Simulation summary

According to r²SCAN, BaZr16C12O8 (R-3m) has a magnetization M of 0.00 μB per atom. At the r²SCAN+rVV10 level, Tl2WO6 (P2/c, no. 13) shows a magnetization M of 0.00 μB per atom. At the r²SCAN level, BaYGe (P4/nmm, no. 129) shows a magnetization M of 0.00 μB per atom. At the r²SCAN+rVV10 level, K2Si4O9 wadeite shows a magnetization M of 0.00 μB per atom. According to r²SCAN, CsIr2B2 (I4/mmm, no. 139) has a magnetization M of 0.00 μB per atom. At the r²SCANh level, Ba32Ti7SiN32 (P1) shows a magnetization M of 0.00 μB per atom. According to r²SCAN+rVV10, Ba4Bi5As2 (P2/m, no. 10) has a magnetization M of 0.00 μB per atom. At the r²SCAN level, YScSe2 (R3m) shows a magnetization M of 0.00 μB per atom. According to HSE, CaLaGa3OS6 (P21) has a magnetization M of 0.00 μB per atom. According to r²SCAN+rVV10, In4Sb3Se (I-42m, no. 121) has a magnetization M of 0.00 μB per atom. According to r²SCAN, Zr6O2N5 (R-3m) has a magnetization M of 0.00 μB per atom. According to r²SCAN+rVV10, CaYSi2Te6 (R3, no. 146) has a magnetization M of 0.00 μB per atom.